Calculated properties

Task: estimate the r2SCAN result for ordered TiSe1.5S0.5 (space group R-3m, no. 166).
Answer: modulus of elasticity in shear 29 GPa and elastic modulus (E) 72 GPa

Task: estimate the r2SCAN+rVV10 result for CuNa2Si5Sr3YZn4 (space group R3m, no. 160).
Answer: bulk modulus 46 GPa

Q: What does r2SCAN+rVV10 give for the (11-23) BaBi24Pd7Rh surface (space group R3, no. 146)?
A: The surface energy per unit area is 0.71 J m-2.

Q: What does r2SCAN give for the (0001) AgC12Hf16S8 surface (space group P-3m1, no. 164)?
A: The surface energy per unit area is 0.27 J m-2.